Simulation summary

According to HSE06 ΔSCF on r2SCAN+rVV10 geometries, a surface Al atom (bonded to 3 O, and to Cl of the adsorbate; 0.5 Å above the adsorbate-free surface's top heavy atom) beside reacted WOCl4 (split into Cl2OW (on Al and O) and 2 × Cl (on Al)) on bare alpha-Al2O3 (0001) (adsorbed at an areal density of 0.73/nm²) (remark: its lab check passed, but had no case like this; its calibration, in a metal, may not carry over; other products may be lower) has an EB(Al 2p3/2) (adsorbate-free surface E_vac = 0, calibrated to one experimental line) of 77.96 eV.